Simulation summary

crystal  symmetry  case  theory  remark  ionisation energy [eV]
ordered AlSe₀.₅S₀.₅  -  substitutional bromine impurity at the selenium site in a sheet, 1 in 9  HSE  doubtful  4.07
ordered Cd₀.₅Hg₀.₅S₀.₅Se₀.₅  P3m1, No. 156  (11-20) surface plane, 8.6 Å film  GGA-PBE  -  5.75